First-principles data

## reaction SiF₃-SiH₃ + HF (Si-Si cleavage, aqueous, Si cluster model), 3 extra explicit H2O, [etchant] = 1 M, associative pathway
DLPNO-CCSD(T)/CBS//B3LYP-D4 plus ωB97M-V/SMD solvation results
remark: this method missed its lab check; a lower path may exist
effective activation Gibbs energy at 25 °C (maximum rise above the lowest preceding minimum, reactants included): 111.9 kJ mol⁻¹
log10 of the Eyring rate constant per bond (s⁻¹) at 25 °C and 1 M etchant: -6.8

## the aqueous oxidation of the Si-Si bond of Si(OH)-Si across the dimer of a nine-atom cage cut from Si(100) and capped with H (a cluster model of silicon) by H2O2, 3 further explicit waters, etchant at 1 mol/L, multistep oxidation
ωB97M-V/C-PCM//B3LYP-D4 results
remark: this method missed its lab check
effective activation Gibbs energy at 25 °C (maximum rise above the lowest preceding minimum, reactants included): 96.3 kJ mol⁻¹
log10 of the Eyring rate constant per bond (s⁻¹) at 25 °C and 1 M etchant: -4.1

## cleavage of the Y–O bond by H₃PO₄ in water for the Y(OH)F(H₂O)-OY(OH)₂(H₂O) cluster model of Y₂O₃, 1 M etchant, 3 more waters treated explicitly, bond from the metal to the incoming group forms first
LC-ωPBE-D3(BJ)/SMD//B3LYP-D4 results
remark: this method missed its lab check; the vibrations don't confirm a saddle; the metal has fewer neighbors than in many solids, so may react far more easily than its film; the metal may hold too few waters; ωB97M-V's barriers on metals are below measured ones; forms with a further bridge, which can be much lower, were left out
effective activation Gibbs energy at 25 °C (maximum rise above the lowest preceding minimum, reactants included): 29.4 kJ mol⁻¹
log10 of the Eyring rate constant per bond (s⁻¹) at 25 °C and 1 M etchant: 7.6

## GeH(SiH₃)(OH)-H + HF₂⁻ (aqueous Ge-H cleavage, SiGe cluster model), 3 extra explicit H2O, [etchant] = 1 M, associative pathway
LC-ωPBE-D3(BJ)/SMD//B3LYP-D4 results
remark: this method missed its lab check; ωB97M-V's barriers for Ge and SiGe are far above those from measured etch rates
effective activation Gibbs energy at 25 °C (maximum rise above the lowest preceding minimum, reactants included): 124.4 kJ mol⁻¹
log10 of the Eyring rate constant per bond (s⁻¹) at 25 °C and 1 M etchant: -9.0

## the aqueous cleavage of the Si-O bond of SiH(OH)2-OSiH3 (a cluster model of hydrogen silsesquioxane) by HF with H3O⁺, 3 further explicit waters, etchant at 1 mol/L, its parts already together, an alternative to the lowest path found, associative path
ωB97M-V/SMD//B3LYP-D4 results
remark: this method missed its lab check
effective activation Gibbs energy at 25 °C (maximum rise above the lowest preceding minimum, reactants included): 63.2 kJ mol⁻¹

## aqueous cleavage of the B-O bond of B(OH)2-OSi(OH)3 (a cluster model of borosilicate glass) by acetic acid, 3 extra explicit H2O, [etchant] = 1 M, associative pathway
ωB97M-V/SMD//B3LYP-D4 results
remark: this method missed its lab check
effective activation Gibbs energy at 25 °C (maximum rise above the lowest preceding minimum, reactants included): 61.1 kJ mol⁻¹
log10 of the Eyring rate constant per bond (s⁻¹) at 25 °C and 1 M etchant: 2.1
log10 of the bimolecular Eyring rate constant per bond (L mol⁻¹ s⁻¹, 25 °C, dilute limit): 2.1

## H₃PO₄-assisted Si(NH₂)₂F-NH₂ + H2O reaction (aqueous Si–N cleavage, silicon nitride cluster model), extra explicit waters: 3, etchant: 1 M, mechanism: associative, path: alternative to the lowest found
ωB97M-V/SMD//B3LYP-D4 results
remark: this method missed its lab check; ωB97M-V's Si-N barriers are far below those from measured etch rates
effective activation Gibbs energy at 25 °C (maximum rise above the lowest preceding minimum, reactants included): 104.0 kJ mol⁻¹

## rupture of the Si–O linkage of Si(OH)₂F-OH by HF acting together with H₃O⁺ in water, 3 extra explicit H2O, [preassociated etchant] = 1 M, associative mechanism
PBE0-D3(BJ)/SMD//B3LYP-D4 results
remark: this method missed its lab check
effective activation Gibbs energy at 25 °C (maximum rise above the lowest preceding minimum, reactants included): 48.9 kJ mol⁻¹
log10 of the Eyring rate constant per bond (s⁻¹) at 25 °C and 1 M preassociated etchant: 4.2

## yttrium–oxygen bond rupture by H₂O₂ in water, with the oxygen–oxygen bond preserved, for the Y(OH)₂(H₂O)–OSi(OH)₃ cluster representing yttrium silicate, 1 M etchant, 3 more waters treated explicitly, bond from the metal to the incoming group forms first
PBE0-D3(BJ)/SMD//B3LYP-D4 results
remark: this method missed its lab check; the metal has fewer neighbors than in many solids, so may react far more easily than its film; the metal may hold too few waters; ωB97M-V's barriers on metals are below measured ones; forms with a further bridge, which can be much lower, were left out
largest free energy barrier at 25 °C measured from the reactants or any preceding on- or off-pathway minimum: 46.2 kJ mol⁻¹
log10 of the Eyring rate constant per bond (s⁻¹) at 25 °C and 1 M etchant: 4.7

## the aqueous cleavage of the Si-O bond of Si(OSiH3)(OH)2-OSiH3 (a cluster model of SiO2) by HCl, 3 further explicit waters, etchant at 1 mol/L, its parts already together, an alternative to the lowest path found, direct path with no adduct
ωB97M-V/SMD//B3LYP-D4 results
remark: this method missed its lab check
effective activation Gibbs energy at 25 °C (maximum rise above the lowest preceding minimum, reactants included): 88.6 kJ mol⁻¹

## the aqueous cleavage of the Sb-O bond of Sb(OH)2-OSb(OH)2 (a cluster model of the native oxide of a III-V compound of Sb) by HCl, 3 further explicit waters, etchant at 1 mol/L, its parts already together, associative path
PBE0-D3(BJ)/SMD//B3LYP-D4 results
remark: this method missed its lab check
largest free energy barrier at 25 °C measured from the reactants or any preceding on- or off-pathway minimum: 22.1 kJ mol⁻¹
log10 of the Eyring rate constant per bond (s⁻¹) at 25 °C and 1 M preassociated etchant: 8.9

## low-k OSG Si-O scission by OH⁻(aq) with N(CH₃)₄⁺(aq) (cluster model Si(CH₃)(OH)₂-OSiH₃), 3 extra explicit H2O, [preassociated etchant] = 1 M, associative mechanism
PBE0-D3(BJ)/SMD//B3LYP-D4 results
remark: this method missed its lab check
effective activation Gibbs energy at 25 °C (maximum rise above the lowest preceding minimum, reactants included): 65.8 kJ mol⁻¹
log10 of the Eyring rate constant per bond (s⁻¹) at 25 °C and 1 M preassociated etchant: 1.3

## F⁻ attack on SiCl₂(OH)-Cl in water with cleavage of the Si–Cl bond, 3 extra explicit H2O, [etchant] = 1 M, associative pathway
ωB97M-V/C-PCM//B3LYP-D4 results
remark: this method missed its lab check
effective activation Gibbs energy at 25 °C (maximum rise above the lowest preceding minimum, reactants included): 30.6 kJ mol⁻¹
log10 of the Eyring rate constant per bond (s⁻¹) at 25 °C and 1 M etchant: 7.4

## reaction of HF with the Si(OH)₂O(SiH₂O)₂ ring (a cluster representing strained SiO₂) in water that breaks the Si–O bond of Si(OH)₂-O, 3 extra explicit H2O, [etchant] = 1 M, associative pathway
PBE0-D3(BJ)/SMD//B3LYP-D4 results
remark: this method missed its lab check
effective activation Gibbs energy at 25 °C (maximum rise above the lowest preceding minimum, reactants included): 52.9 kJ mol⁻¹
log10 of the Eyring rate constant per bond (s⁻¹) at 25 °C and 1 M etchant: 3.5

## H₃PO₄-assisted Si(NHSiH₃)₂(NH₂)-NHSiH₃ + H2O reaction (aqueous Si–N cleavage, silicon nitride cluster model), extra explicit waters: 3, etchant: 1 M, mechanism: associative, path: alternative to the lowest found
r2SCAN-D4/SMD//B3LYP-D4 results
remark: this method missed its lab check; ωB97M-V's Si-N barriers are far below those from measured etch rates
effective activation Gibbs energy at 25 °C (maximum rise above the lowest preceding minimum, reactants included): 30.0 kJ mol⁻¹

## the aqueous cleavage of the Si-N bond of Si(OSiH3)(NH2)2-NHSiH3 (a cluster model of silicon oxynitride) by H3PO4, 3 further explicit waters, etchant at 1 mol/L, associative path
PBE0-D3(BJ)/SMD//B3LYP-D4 results
remark: this method missed its lab check; probably overstates the barrier, as another protonated group would leave first; ωB97M-V's Si-N barriers are far below those from measured etch rates
effective activation Gibbs energy at 25 °C (maximum rise above the lowest preceding minimum, reactants included): 36.6 kJ mol⁻¹
log10 of the Eyring rate constant per bond (s⁻¹) at 25 °C and 1 M etchant: 6.4

## aqueous In(OH)₂(H₂O)-OIn(OH)₂(H₂O) + HF + H₃O⁺ reaction (In–O cleavage, In₂O₃ cluster model), 3 additional explicit water molecules, 1 M pre-associated etchant, alternative to the lowest pathway found, incoming group binds to the metal first
LC-ωPBE-D3(BJ)/SMD//B3LYP-D4 results
remark: this method missed its lab check; the metal has fewer neighbors than in many solids, so may react far more easily than its film; the metal may hold too few waters; ωB97M-V's barriers on metals are below measured ones; forms with a further bridge, which can be much lower, were left out
effective activation Gibbs energy at 25 °C (maximum rise above the lowest preceding minimum, reactants included): 60.6 kJ mol⁻¹

## H₃PO₄-promoted aqueous hydrolysis of the B–O bond in the borosilicate glass model cluster B(OH)₂–OSi(OH)₃, 3 extra explicit H2O, [etchant] = 1 M, associative pathway
PBE0-D3(BJ)/SMD//B3LYP-D4 results
remark: this method missed its lab check
effective activation Gibbs energy at 25 °C (maximum rise above the lowest preceding minimum, reactants included): 50.5 kJ mol⁻¹
log10 of the Eyring rate constant per bond (s⁻¹) at 25 °C and 1 M etchant: 3.9

## aqueous oxidation of the Si-H bond of Si-H at a corner of a ten-atom cage cut from silicon and capped with H, as on a (111) face (a cluster model of silicon) by H2O2, explicit solvation by 3 extra waters, 1 molar etchant, oxidation in more than one elementary step
r2SCAN-D4/SMD//B3LYP-D4 results
remark: this method missed its lab check
effective activation Gibbs energy at 25 °C (maximum rise above the lowest preceding minimum, reactants included): 102.8 kJ mol⁻¹
log10 of the Eyring rate constant per bond (s⁻¹) at 25 °C and 1 M etchant: -5.2

## the aqueous cleavage of the Si-N bond of Si(NHSiH3)2(NH2)-NH2 (a cluster model of silicon nitride) by water (helped by H3PO4), 3 further explicit waters, etchant at 1 mol/L, associative path
LC-ωPBE-D3(BJ)/SMD//B3LYP-D4 results
remark: this method missed its lab check; ωB97M-V's Si-N barriers are far below those from measured etch rates
largest free energy barrier at 25 °C measured from the reactants or any preceding on- or off-pathway minimum: 75.6 kJ mol⁻¹
log10 of the Eyring rate constant per bond (s⁻¹) at 25 °C and 1 M etchant: -0.5

## the aqueous oxidation of the Si-Si bond of Si(OH)3-SiH3 (a cluster model of silicon) by H2O2 with F⁻, 3 further explicit waters, etchant at 1 mol/L, its parts already together, an alternative to the lowest path found, multistep oxidation
ωB97M-V/SMD//B3LYP-D4 results
remark: this method missed its lab check
effective activation Gibbs energy at 25 °C (maximum rise above the lowest preceding minimum, reactants included): 82.0 kJ mol⁻¹

## the aqueous cleavage of the Ga-As bond of GaCl2(H2O)-AsH2 (a cluster model of GaAs) by water, 3 further explicit waters, in pure water, hydrolysis
ωB97M-V/C-PCM//B3LYP-D4 results
remark: this method missed its lab check; the metal has fewer neighbors than in many solids, so may react far more easily than its film; the metal may hold too few waters; ωB97M-V's barriers on metals are below measured ones
effective activation Gibbs energy at 25 °C (maximum rise above the lowest preceding minimum, reactants included): 78.1 kJ mol⁻¹
log10 k (Eyring, per bond, k in s⁻¹, 25 °C, pure water): -0.9

## the aqueous cleavage of the Si-O bond of Si(OH)3-OAl(OH)2(H2O) (a cluster model of a silicate of Al) by HF2⁻, 3 further explicit waters, etchant at 1 mol/L, associative path
ωB97M-V/SMD//B3LYP-D4 results
remark: this method missed its lab check; the metal has fewer neighbors than in many solids, so may react far more easily than its film; the metal may hold too few waters; forms with a further bridge, which can be much lower, were left out
effective activation Gibbs energy at 25 °C (maximum rise above the lowest preceding minimum, reactants included): 52.7 kJ mol⁻¹
log10 of the Eyring rate constant per bond (s⁻¹) at 25 °C and 1 M etchant: 3.6

## Ge(GeH₃)₃-GeH₃ + H₂O₂ reaction in water (Ge–Ge bond oxidation, Ge cluster model), 3 additional explicit water molecules, 1 M etchant, single-step oxidation
LC-ωPBE-D3(BJ)/SMD//B3LYP-D4 results
remark: this method missed its lab check; B3LYP-D4 and ωB97M-V disagree, so the saddle may be misplaced; ωB97M-V's barriers for Ge and SiGe are far above those from measured etch rates
effective activation Gibbs energy at 25 °C (maximum rise above the lowest preceding minimum, reactants included): 210.9 kJ mol⁻¹
log10 of the Eyring rate constant per bond (s⁻¹) at 25 °C and 1 M etchant: -24.1

## F⁻-induced Si–Ge bond scission in the SiGe model cluster SiH(GeH₃)F-GeH₃ in water, extra explicit waters: 3, etchant: 1 M, mechanism: associative, path: alternative to the lowest found
LC-ωPBE-D3(BJ)/SMD//B3LYP-D4 results
remark: this method missed its lab check; rough, as a constrained structure stands in for a saddle; ωB97M-V's barriers for Ge and SiGe are far above those from measured etch rates
effective activation Gibbs energy at 25 °C (maximum rise above the lowest preceding minimum, reactants included): 64.4 kJ mol⁻¹

## aqueous oxidation of the Si-Si bond of Si(OSiH3)3-SiH3 (a cluster model of silicon under its native oxide) by H2O2, 3 additional explicit water molecules, 1 M etchant, single-step oxidation
ωB97M-V/SMD//B3LYP-D4 results
remark: this method missed its lab check
effective activation Gibbs energy at 25 °C (maximum rise above the lowest preceding minimum, reactants included): 114.8 kJ mol⁻¹
log10 of the Eyring rate constant per bond (s⁻¹) at 25 °C and 1 M etchant: -7.3
log10 of the bimolecular Eyring rate constant per bond (L mol⁻¹ s⁻¹, 25 °C, dilute limit): -7.3

## aqueous GeH(GeH₃)₂-H + HF₂⁻ reaction (Ge–H scission in a cluster model of Ge), adduct-free direct pathway, 1 M etchant, 3 added explicit waters
ωB97M-V/SMD//B3LYP-D4 results
remark: this method missed its lab check; ωB97M-V's barriers for Ge and SiGe are far above those from measured etch rates
effective activation Gibbs energy at 25 °C (maximum rise above the lowest preceding minimum, reactants included): 133.4 kJ mol⁻¹
log10 of the Eyring rate constant per bond (s⁻¹) at 25 °C and 1 M etchant: -10.6
log10 of the bimolecular Eyring rate constant per bond (L mol⁻¹ s⁻¹, 25 °C, dilute limit): -10.6

## Zr–N bond-breaking step in wet etching of surface-oxidized zirconium nitride by aqueous H₂O₂ (ZrF₃-NHZr(OH)₃ cluster, no O–O scission), explicit solvation by 3 extra H2O, etchant conc. 1 M, alternate mechanism to the lowest found, via initial addition of the new ligand to the metal
PBE0-D3(BJ)/SMD//B3LYP-D4 results
remark: this method missed its lab check; the metal has fewer neighbors than in many solids, so may react far more easily than its film; the metal may hold too few waters; ωB97M-V's barriers on metals are below measured ones; forms with a further bridge, which can be much lower, were left out
effective activation Gibbs energy at 25 °C (maximum rise above the lowest preceding minimum, reactants included): 49.6 kJ mol⁻¹

## Si-N bond breaking by H2O (aqueous, Si3N4 cluster model Si(NHSiH₃)(NH₂)₂-NH₂), associative reaction in pure water with 3 more waters included explicitly
r2SCAN-D4/SMD//B3LYP-D4 results
remark: this method missed its lab check; ωB97M-V's Si-N barriers are far below those from measured etch rates
effective activation Gibbs energy at 25 °C (maximum rise above the lowest preceding minimum, reactants included): 66.3 kJ mol⁻¹
log10 k (Eyring, per bond, k in s⁻¹, 25 °C, pure water): 1.2

## Si-Ge bond oxidation in an aqueous medium with HO₂⁻ as the oxidant (SiGe represented by a SiH(OH)₂-GeH₃ cluster), explicit solvation by 3 extra waters, 1 molar etchant, oxidation in more than one elementary step
ωB97M-V/C-PCM//B3LYP-D4 results
remark: this method missed its lab check; ωB97M-V's barriers for Ge and SiGe are far above those from measured etch rates
effective activation Gibbs energy at 25 °C (maximum rise above the lowest preceding minimum, reactants included): 29.3 kJ mol⁻¹
log10 of the Eyring rate constant per bond (s⁻¹) at 25 °C and 1 M etchant: 7.7

## aqueous-phase Ge–Ge cleavage reaction of GeH(OH)₂-GeH₃ (a cluster model for Ge) with HF, 3 extra explicit H2O, [etchant] = 1 M, associative pathway
ωB97M-V/SMD//B3LYP-D4 results
remark: this method missed its lab check; ωB97M-V's barriers for Ge and SiGe are far above those from measured etch rates
effective activation Gibbs energy at 25 °C (maximum rise above the lowest preceding minimum, reactants included): 141.5 kJ mol⁻¹
log10 of the Eyring rate constant per bond (s⁻¹) at 25 °C and 1 M etchant: -12.0
log10 of the bimolecular Eyring rate constant per bond (L mol⁻¹ s⁻¹, 25 °C, dilute limit): -12.0

## aqueous Si(NH₂)₃-NHBH₂ + HF + H₃O⁺ reaction (Si–N cleavage, SiBN cluster model), 3 extra explicit H2O, [preassociated etchant] = 1 M, associative mechanism
ωB97M-V/C-PCM//B3LYP-D4 results
remark: this method missed its lab check; probably overstates the barrier, as another protonated group would leave first; ωB97M-V's Si-N barriers are far below those from measured etch rates
effective activation Gibbs energy at 25 °C (maximum rise above the lowest preceding minimum, reactants included): 130.2 kJ mol⁻¹
log10 of the Eyring rate constant per bond (s⁻¹) at 25 °C and 1 M preassociated etchant: -10.0